First-principles data

| formula | space group | method | reflectance (450 nm) [%] | reflectance (550 nm) [%] | reflectance (633 nm) [%] | reflectance (650 nm) [%] |
|---|---|---|---|---|---|---|
| Ti5RhPt2 | #115 | r2SCAN | 53 | 55 | 57 | 56 |
| V3Fe | P4/mmm | r2SCAN | 53 | 60 | 63 | 63 |